DFT results

compound & system & theory & remark & result \\
\hline
H₂O* → OH* + H* on acac-precovered Rh(111) (1.9 acac/nm²) & 1.57 nm² cell, acac: acetylacetonate & harmonic transition-state theory on RPBE//rev-vdW-DF2 & - & log10 of the forward rate constant in s⁻¹ (200 °C) 3.3; log10 of the forward rate constant in s⁻¹ (300 °C) 5.0; log10 of the forward rate constant in s⁻¹ (400 °C) 6.2; log10 of the backward rate constant in s⁻¹ (300 °C, per site at unit coverages) 7.1 \\
surface step IrF₆* + Si* → IrF₅* + SiF* on the (100) face of iridium & - & harmonic transition-state theory on RPBE//rev-vdW-DF2 & the path may rise further; only an estimate, as no saddle converged & log10 of the forward rate constant in s⁻¹ (200 °C, per site at unit coverages) 10.4; log10 of the forward rate constant in s⁻¹ (300 °C, per site at unit coverages) 10.7; log10 of the forward rate constant in s⁻¹ (400 °C, per site at unit coverages) 10.9; log10 of the backward rate constant in s⁻¹ (300 °C, per site at unit coverages) -16.5 \\